DFT results

## (010)-oriented PbZnO2 surface in No. 61
r2SCAN meta-GGA results
ionization energy: 4.05 eV

## (010)-oriented Ba2MoO5 surface in No. 33
r2SCAN meta-GGA results
ionization energy: 3.97 eV

## CsZnInAs2 in Pnma, (100) surface
r2SCAN+rVV10 results
ionization energy: 3.04 eV

## Na2PbCd3O6 in P3112, (11-24) surface
r2SCAN meta-GGA results
ionization energy: 5.08 eV

## CsTi2SbO6 in P-1, (001) surface
r2SCAN meta-GGA results
ionization energy: 4.42 eV

## (12-30)-oriented LiGaGe6 surface in No. 169
r2SCAN+rVV10 results
ionization energy: 4.36 eV

## HfZrRu2Te2 in P-4m2, (112) surface
r2SCAN meta-GGA results
ionization energy: 3.84 eV

## (100)-oriented CsAu surface in No. 225
r2SCAN+rVV10 results
ionization energy: 4.63 eV
experiment: CsAu (Pm-3m): ionisation energy 4 eV (photoemission threshold)